K2 O15 Tl10 U3 [C2/m] / r2SCAN / volume: 19.8 Å³ per atom
Al1 Ru2 Y2(11-1) slab [C2/c] / RPBE (remark: on (11−1), nearest to Ru) / barrier to splitting gaseous N2 in RPBE: 0.09 eV / barrier to splitting adsorbed N2 in RPBE: 1.26 eV / transition-state energy for splitting N2 in RPBE: 0.09 eV / energy of N2's fragments side by side in RPBE: -1.36 eV
LaTeF [P4/nmm] / r2SCAN / energy of formation: -3.02 eV per atom
ordered Cs0.5Li0.5Ir2Si2 [P4mm] / PBE / density: 8.36 g/cm³ / energy above competing phases: 131 meV/atom / cohesive energy: 5.45 eV/atom / states at Fermi level: 0.39 per eV per atom
Ce2 Cs1 N3(0001) slab [P-3m1] / r²SCAN+rVV10 / ionization potential: 1.01 eV
NC-Si(NH)-O-Si-Br dimer configuration at ε = −1% / PBE / strain and crowding energy: 1.28 eV per dimer / ionisation energy: 6.69 eV
Ba1 N2 Zr1 [P4/nmm] / r2SCAN / volume: 18.3 Å³ per atom
BOF [Iba2] / r²SCAN+D4 / density: 2.75 g/cm³
Ir1 Re1 Rh2 [Cmcm] / r2SCAN / density: 17.35 g/cm³ / energy above competing phases: 59 meV/atom / cohesive energy: 6.51 eV/atom / states at Fermi level: 0.94 per eV per atom
B1 Ca1 Ni4 [P6/mmm], H_i defect / r2SCAN / binding energy of one added H atom: 0.51 eV / volume that one added H atom takes up: 2.7 Å³ / change of the cell's net moment with one H atom added: 0.00 μB
Au1 Ga2 Pd1 [P2_1] / PBE / energy of formation: -0.38 eV per atom
Pd3Ag/Ir(111) under −0.5% strain at 180 °C / PBE / lowest exchange energy with the second layer: 1.11 eV / CO adsorption energy: -1.46 eV / M-CO stretch of atop CO: 438 cm⁻¹ / C-O stretch of atop CO: 2052 cm⁻¹